TiBeC (space group P63/mmc) by r2SCAN meta-GGA => resistivity at 300 K 10.3 μΩ cm
tetragonal Cs4BaAs2 (space group P4_2/mcm) by r²SCAN+rVV10, averaged at 300 K => mean hole mass 1.43 mₑ
monoclinic CsTlC4O4 (space group Cm) by r2SCAN meta-GGA => calculated band gap 2.75 eV
rhombohedral CsBrF2 (space group R-3m) by r²SCAN+rVV10 => formation energy -1.95 eV per atom
cubic MgBe13 (space group Fm-3c) by r2SCAN meta-GGA => width of the hyperbolic range of photon energy 0.00 eV, chroma C* 5, lightness L* 83, redness a* -5, yellowness b* 1, least plasma energy over polarisations 3.64 eV
rhombohedral KLi5Sn2 (space group R-3m) by r2SCAN meta-GGA => density 2.82 g/cm³, energy above competing phases 82 meV/atom, cohesive energy 2.22 eV/atom, states at Fermi level 0.62 per eV per atom
monoclinic HfTiO4 (space group P2/c) by r2SCAN meta-GGA => static dielectric constant 37.4 [measured: HfTiO4 (Pbcn): static permittivity = 33.3 (ceramic, quenched (high) form)]
tetragonal RbSn2Cl5 (space group I4/mcm) by r²SCAN+rVV10 => density 3.70 g/cm³, energy above competing phases -16 meV/atom, cohesive energy 3.32 eV/atom